First-principles data

Compound	Symmetry	System	Method	Result	lab value
MoNi	No. 123	-	PBEsol	softest optical mode frequency at q = 0 (negative if unstable) 184.3 cm⁻¹	-
Si2W	No. 225	-	PBEsol	theoretical density 7.989 g/cm^3; average nearest-neighbor distance ⟨dNN⟩ 2.530 Å; lattice parameter a 5.844 Å; shortest W–X distance (X any atom) 2.530 Å	Si2W (I4/mmm): density 9.86 g/cm³
PbSSeZn	No. 156	under 2 GPa pressure	vdW-DF2	cell volume per atom 29.6 Å^3/atom	-
ordered Mg0.25Cd0.5Zn0.25S	No. 156	-3.6% strain along the [11-20] axis, no transverse cell relaxation	PBEsol	average nearest-neighbor distance ⟨dNN⟩ 2.392 Å; d_min(Mg–first shell) 2.408 Å; longest Mg bond length in the first coordination shell 2.414 Å	-